Simulation summary

Q: What does r2SCAN+rVV10 with HSE06 band edges give for a rhombohedral RbLuS2(0001)/orthorhombic Ag3PS4(100) heterostructure?
A: The valence offset (film less substrate) is 2.06 eV and the conduction offset (film less substrate) is 3.00 eV.

Task: estimate the r2SCAN+rVV10 with HSE06 band edges result for P63/mmc BN(0001) on P-3m1 MgI2(0001).
Answer: valence offset (film less substrate) 0.468 eV and conduction offset (film less substrate) 1.85 eV

Task: estimate the r2SCAN+rVV10 with HSE06 band edges result for Cmc21 BaZnF4(010) on P4mm BaTiO3(110).
Answer: valence offset (film less substrate) -2.53 eV and conduction offset (film less substrate) 1.35 eV

Task: estimate the r2SCAN+rVV10 with HSE06 band edges result for a rhombohedral GeTe(11-20)/orthorhombic Sr3Sn2O7(100) heterostructure.
Answer: valence offset (film less substrate) 3.11 eV and conduction offset (film less substrate) -0.314 eV

Q: What does r2SCAN+rVV10 with HSE06 band edges give for P-3m1 MgBr2(0001) on P63/mmc InGaO3(10-10), fit 3?
A: The valence offset (film less substrate) is -0.837 eV and the conduction offset (film less substrate) is 1.33 eV.

Task: estimate the r2SCAN+rVV10 with HSE06 band edges result for a cubic LiH(100)/TiO2(100) [P4_2/mnm] heterostructure, lattice match 3.
Answer: valence offset (film less substrate) 1.67 eV and conduction offset (film less substrate) 2.25 eV

Task: estimate the r2SCAN+rVV10 with HSE06 band edges result for a tetragonal K2PtCl4(001)/rhombohedral ZnCO3(10-14) heterostructure.
Answer: valence offset (film less substrate) 3.29 eV and conduction offset (film less substrate) 0.523 eV

Task: estimate the r2SCAN+rVV10 with HSE06 band edges result for Pnma ScAlO3(001) on Fm-3m LiCl(100).
Answer: valence offset (film less substrate) 0.820 eV and conduction offset (film less substrate) -0.538 eV

Task: estimate the r2SCAN+rVV10 with HSE06 band edges result for a trigonal Hf2N2S(01-11)/TiO2(100) [P4_2/mnm] heterostructure.
Answer: valence offset (film less substrate) 2.67 eV and conduction offset (film less substrate) 1.04 eV

Q: What does r2SCAN+rVV10 with HSE06 band edges give for an orthorhombic InVO4(010)/tetragonal Ba2ZnN2(110) heterostructure?
A: The valence offset (film less substrate) is -3.22 eV and the conduction offset (film less substrate) is 0.244 eV.

Q: What does r2SCAN+rVV10 with HSE06 band edges give for a cubic Li2O(111)/orthorhombic CaSc2O4(100) heterostructure?
A: The valence offset (film less substrate) is -0.703 eV and the conduction offset (film less substrate) is 0.768 eV.

Task: estimate the r2SCAN+rVV10 with HSE06 band edges result for Fm-3m NaCl(110) on Pnma YScO3(100).
Answer: valence offset (film less substrate) -1.44 eV and conduction offset (film less substrate) -1.05 eV

Task: estimate the r2SCAN+rVV10 with HSE06 band edges result for an orthorhombic SiS2(100)/cubic AgI(111)B heterostructure.
Answer: valence offset (film less substrate) -1.28 eV and conduction offset (film less substrate) 0.323 eV

Task: estimate the r2SCAN+rVV10 with HSE06 band edges result for a cubic LaN(100)/hexagonal GaN(11-20) heterostructure.
Answer: valence offset (film less substrate) 0.309 eV and conduction offset (film less substrate) -2.25 eV

Q: What does r2SCAN+rVV10 with HSE06 band edges give for a cubic KF(100)/trigonal La2O2Se(01-11) heterostructure?
A: The valence offset (film less substrate) is -4.36 eV and the conduction offset (film less substrate) is 0.783 eV.

Q: What does r2SCAN+rVV10 with HSE06 band edges give for a rhombohedral RbDyS2(0001)/cubic InP(111)A heterostructure, lattice match 3 (remark: 4f levels left out)?
A: The valence offset (film less substrate) is 0.862 eV and the conduction offset (film less substrate) is 2.62 eV.

Q: What does r2SCAN+rVV10 with HSE06 band edges give for a cubic Lu2Ti2O7(110)/cubic InP(110) heterostructure?
A: The valence offset (film less substrate) is -2.33 eV and the conduction offset (film less substrate) is 0.564 eV.

Task: estimate the r2SCAN+rVV10 with HSE06 band edges result for a tetragonal Bi2O2Te(103)/rhombohedral Ba2BiSbO6(11-20) heterostructure.
Answer: valence offset (film less substrate) 1.63 eV and conduction offset (film less substrate) -0.873 eV

Task: estimate the r2SCAN+rVV10 with HSE06 band edges result for a hexagonal Li3N(10-10)/hexagonal MoTe2(0001) heterostructure.
Answer: valence offset (film less substrate) 0.565 eV and conduction offset (film less substrate) 1.36 eV

Task: estimate the r2SCAN+rVV10 with HSE06 band edges result for Pmc21 AlGaN2(100) [wurtzite (11-20)] on Pbca HfO2(011), fit 2.
Answer: valence offset (film less substrate) 1.91 eV and conduction offset (film less substrate) 0.294 eV

Task: estimate the r2SCAN+rVV10 with HSE06 band edges result for a trigonal CaI2(0001)/cubic Si(111) heterostructure.
Answer: valence offset (film less substrate) -1.82 eV and conduction offset (film less substrate) 1.34 eV

Q: What does r2SCAN+rVV10 with HSE06 band edges give for an orthorhombic AgCu2PS4(010)/orthorhombic CuSbS2(001) heterostructure?
A: The valence offset (film less substrate) is -0.0776 eV and the conduction offset (film less substrate) is 0.777 eV.

Task: estimate the r2SCAN+rVV10 with HSE06 band edges result for a trigonal CaCd2P2(0001)/orthorhombic Cu3PSe4(010) heterostructure, lattice match 2.
Answer: valence offset (film less substrate) 0.490 eV and conduction offset (film less substrate) 1.04 eV

Task: estimate the r2SCAN+rVV10 with HSE06 band edges result for a rhombohedral MoS2(0001)/SiO2(101) [P4_12_12] heterostructure.
Answer: valence offset (film less substrate) 3.72 eV and conduction offset (film less substrate) -2.42 eV